Formula  Space group  Case  Method  Remark  Result
Mg2SnSiO6  R3  -  rigid-ion Morse (force field)  without LO-TO splitting  ω$_{max}$(Γ) 830 cm-1
NiFe$_2$B$_3$  Cmcm  (001) biaxial strain, ε = -1.5%  MACE-MPA-0 (machine-learned potential)  -  strain energy 3.203 meV atom⁻¹; average in-plane stress (tensile positive) -4.429 GPa
TeMoO$_6$  Amm2  -  rev-vdW-DF2  -  mean atomic volume 12.2 A^3/atom
SnMo$_3$S$_8$  Imm2  (010) biaxial strain, ε = +1.5%  PBE+D3(BJ)  -  mean atomic volume 19.0 A^3/atom